First-principles data

La2Ni3Ga2 (P21/m), neutral Ni vacancy (6-fold site), 28-atom cell, from the pure elements by PBEsol -> energy of formation 1.15 eV
trigonal hafnium triiodide (HfI3) (No. 162), neutral vacant Hf site, 24-atom cell, I-rich growth conditions by rev-vdW-DF2 -> energy of formation -4.46 eV
TaNbPd (P4/nmm), neutral Ta vacancy, 24-atom cell, from the pure elements by PBEsol -> energy of formation 3.11 eV
hexagonal B1 Hf3 Ni2 Rh3 (No. 189), neutral Rh-on-Hf antisite, 27-atom simulation cell, with respect to the elemental phases by SevenNet-l3i5 (machine-learned potential) -> energy of formation 1.78 eV
trigonal As1 P1 Sb2 Zr4 (No. 164), neutral vacant As site, 32-atom simulation cell, with respect to the elemental phases by r2SCAN -> energy of formation 4.57 eV
Fe3Pt4PdNi4 (Pm), neutral Fe vacancy (next to 5 Ni and 7 Pt), 24-atom cell, from the pure elements by WC (remark: doubtful: it includes the strain energy of another functional's geometry) -> energy of formation 1.68 eV
tetragonal Cu5 In2 Ti1 (No. 123), neutral vacant Cu site (8-fold site), 32-atom simulation cell, with respect to the elemental phases by PET-MAD-S 1.6 (machine-learned potential) -> energy of formation 0.54 eV
rhombohedral Ag3 Ga3 Mg1 (No. 148), neutral vacant Ag site, 28-atom simulation cell, with respect to the elemental phases by HSE06 (remark: doubtful: it includes the strain energy of another functional's geometry) -> energy of formation 0.42 eV